First-principles data

We ran DFT (r2SCAN) on AlPdGd (P$\bar{6}$2m, No. 189) and found that its nearest neighbours (Pd–Al) is 2.65 Å and its nearest neighbours (Gd–Pd) is 2.96 Å. When filled skutterudite NdPt4Ge12 is calculated with DFT (r2SCAN), the nearest neighbours (Pt–Ge) is 2.50 Å and the nearest neighbours (Nd–Ge) is 3.33 Å. When C$_{13}$H$_{13}$BrF$_{3}$NO$_{5}$ (P$\bar{1}$, No. 2) is calculated with r2SCAN+rVV10, the nearest neighbours (H–O) is 0.98 Å, the nearest neighbours (H–N) is 1.01 Å, the nearest neighbours (C–H) is 1.08 Å, the nearest neighbours (C–O) is 1.22 Å, the nearest neighbours (C–F) is 1.33 Å and the nearest neighbours (C–C) is 1.39 Å. We ran DFT (r2SCAN) on Be$_{2}$Pd$_{3}$Sr (P6/mmm, No. 191) and found that its nearest neighbours (Pd–Be) is 2.37 Å and its nearest neighbours (Sr–Be) is 3.24 Å.